{"formula": "O vacancy with 2 N in place of 2 O beside it near the interface of monoclinic HfO2(001) on amorphous SiO2", "case": "at a depth of 0.2 Å in monoclinic HfO₂ from interface 1", "xc": "HISS", "remark": "one site in one model; involves a charge at which two N have bonded as N2 or its anion; the defect moves or rebonds away from this site; includes a wider rearrangement of the stack; the same calculation in HSE06 missed its lab check", "ε(+2/0) − E_VBM (monoclinic HfO₂) [eV]": 3.30}